Calculated properties

reaction Ru(PhEt)(chd)* + O* → Ru(cyclo[CH2CHCHCHCHCH])(PhEt)* + OH* on Ru(0001) precovered with 5.0 O per nm², 1.59 nm² cell, PhEt: ethylbenzene, chd: 1,3-cyclohexadiene by RPBE//rev-vdW-DF2 (remark: the clean surface's cell may differ in width) => transition-state destabilization relative to the clean surface, both energies referenced to the gas (positive = less stable) 0.67 eV
MoCl₅* → MoCl₄* + Cl* on Mo(110) precovered with 7.1 CH₃/nm², surface cell area 1.12 nm² by r²SCAN+rVV10//rev-vdW-DF2 (remark: the same calculation in rev-vdW-DF2 missed its lab check on clean surfaces' barriers; the layer rearranges into a higher form than its reference, and a lower one may exist; the clean surface's value is doubtful) => transition-state destabilization relative to the clean surface, both energies referenced to the gas (positive = less stable) 4.85 eV
the reaction Rh(C2H4)2(Cp)* → Rh(cyclo[CCHCHCHCH])(C2H4)2* + H* on Rh(211) precovered with 15.7 H per nm², 1.78 nm² cell by RPBE//rev-vdW-DF2 (remark: the clean surface was searched harder than the layer; it binds differently on the clean surface; the clean surface's value is doubtful) => transition-state destabilization relative to the clean surface, both energies referenced to the gas (positive = less stable) 0.88 eV